Computed values

BaSnS3 [Pnma] was studied in DD-r2SCANH with spin-orbit coupling, where its excess of the least direct gap over the band gap by DD-r2SCANH equals 0.23 eV.
Within r2SCAN+DMFT at 600 K with a fixed double counting, paramagnetic, Co13 Pt3 [P-6m2] (double counting: fixed, kelvin: 600) is found to have a paramagnet's gap by DMFT of 0.0 eV.
Cu2 Ge3 Y2 [Cmcm] was studied in r2SCAN+rVV10, where its net magnetic moment equals 0.00 μB per atom.
Within r2SCAN meta-GGA, Sn2Te3 [Pnma] is found to have a density of 6.01 g/cm³, an energy above competing phases of 38 meV/atom and a cohesive energy of 2.85 eV/atom.
Within r2SCAN meta-GGA, the (20-21) surface of Hf3SiN2 [P63/mmc] is found to have a surface energy of 1.83 J/m².
Within HSE06 hybrid DFT, Co1 Fe8 O16 Zn3 [P-4m2] is found to have a largest atomic moment of 4.05 μB, a magnetisation of 0.00 T and a lead of parallel spins over the best other order of -22 meV per magnetic atom.
Within r2SCAN meta-GGA, Sm8Pd7Sb17 [I-4m2] (no spin) is found to have a volume of 24.5 Å³ per atom.
Within r2SCAN+rVV10, Li13 Mg3 [Amm2] is found to have a shear modulus of 7 GPa and a Young's modulus of 19 GPa.
Bi24 Nb1 Sb7 Te48 [P1] was studied in r2SCAN+rVV10, where its shear modulus equals 7 GPa and its Young's modulus equals 20 GPa.
Ge1 In2 Se4 [C2/m] was studied in HSE06 with spin-orbit coupling where it matters, at 300 K, where its density-of-states mass of the holes in HSE06 equals 0.82 mₑ.
In1 Mo3 Se3 [P63/m] was studied in r2SCAN+rVV10, where its bulk modulus equals 45 GPa.
As measured, Mg (P63/mmc) has a work function of 3.7 eV (photoelectric). Within r2SCAN+rVV10, hcp Mg (10-10) is found to have a work function of 3.73 eV.
A dilute Si impurity in Co5 Fe6 Mn1 [Cmmm] was studied in r2SCAN meta-GGA, where its heat of solution of Si equals -0.79 eV, its heat of solution of Si at saturation equals 0.20 eV and its change of volume by one atom of Si equals -1.8 Å³.
Within r2SCAN meta-GGA, Mn1 Na1 Nd3 O12 Ti3 (100) [P1] is found to have a surface energy of 1.26 J/m².
Si1 V1 Zr1 (001) [P4/nmm] was studied in DFT (PBEsol), where its surface energy equals 2.21 J/m².
Within r2SCAN+rVV10, C5H4O3N2S2 [P-1] is found to have a density of 1.99 g/cm³, an energy above competing phases of 160 meV/atom and a cohesive energy of 4.92 eV/atom.
Mg2 Pt1 Sm1 (130) [Cmcm] was studied in r2SCAN meta-GGA, where its surface energy equals 1.04 J/m².
Within r2SCAN, without spin-orbit coupling, over all directions, Al2 O4 Sr1 [P21] is found to have a mean electron effective mass of 0.44 electron masses.
Within r2SCAN meta-GGA, Be1 Cd1 P4 Sn2 (121) [I-4] is found to have a surface energy of 0.78 J/m².
Within r2SCAN meta-GGA, Al1 O3 Sc1 [Pm-3m] is found to have a formation energy of -3.14 eV per atom.
Within r2SCAN meta-GGA, Fe5 Mn5 Si6 [Amm2] is found to have a volume of 12.0 Å³ per atom.
Ba1 Br1 S1 [Immm] was studied in r2SCAN meta-GGA, where its density equals 3.88 g/cm³, its energy above competing phases equals 17 meV/atom and its cohesive energy equals 4.20 eV/atom.
Al8Ge [I4/mmm] was studied in revTPSS, where its formation energy equals 0.02 eV per atom.
Within LDA against the same mixture relaxed again, Ru2 Ta1 Ti1 [Fm-3m] (compare: mixture) is found to have an energy in LDA above the mixture of its competing phases of 27 meV per atom.
A neutral Nb monovacancy in Cs2 F6 Nb1 [P-3m1] was studied in r2SCAN meta-GGA, where its change of the net moment by a vacancy equals 0.08 μB.
Within r2SCAN+rVV10, Bi2 O5 S1 [P1] is found to have a volume of 14.1 Å³ per atom.
Cd1 Na1 S3 Sb1 [C2/c] was studied in r2SCAN+rVV10, where its formation energy equals -0.80 eV per atom.
Within r2SCAN meta-GGA, B3 Cu1 Ir4 [Pmmm] is found to have a formation energy of -0.22 eV per atom.
As measured, MgSiN2 (Pna21) has a band gap of 5.6 eV (X-ray emission and absorption). orthorhombic MgSiN2 [Pna21] was studied in GW (G0W0@r2SCAN), where its calculated band gap equals 6.28 eV.
Ba2 Hf1 S4 (100) [I4/mmm] was studied in r2SCAN+rVV10, where its surface energy equals 0.67 J/m².
Within r2SCAN+rVV10, Cr1 Mg1 N2 [R-3m] is found to have a net magnetic moment of 0.50 μB per atom.
Within r2SCAN meta-GGA, Mn1 O4 Rb2 [Pnma] is found to have a shear modulus of 15 GPa and a Young's modulus of 38 GPa.